Calculated properties

We ran r²SCAN on Rh1 Ru5 V2 (I4/mmm) and found that its V 3d projected DOS at the Fermi level (states/eV per V atom) is 0.88, its Ru 4d projected DOS at the Fermi level (states/eV per Ru atom) is 0.97 and its Rh 4d projected DOS at the Fermi level (states/eV per Rh atom) is 0.58.